Computed values

Calculations on interstitial H (charge +1; 5.4 Å into the GaN from the interface at the N face (000-1) of GaN; nearest its centre are H at 0.0 Å, N at 1.0 Å and Ga at 1.9 Å) in a stack of Al2SiO5 layer on the (0001) surface of GaN with PBEsol on HSE06 geometries (remark: atoms' shifts narrowly missed their lab check; one small model of the interface) yield a defect-induced initial-state Ga 2p CLS of a single atom at 3.4 Å from the centre of the defect of 0.36 eV and a defect-induced initial-state N 1s CLS of a single atom at 3.4 Å from the centre of the defect of 0.33 eV.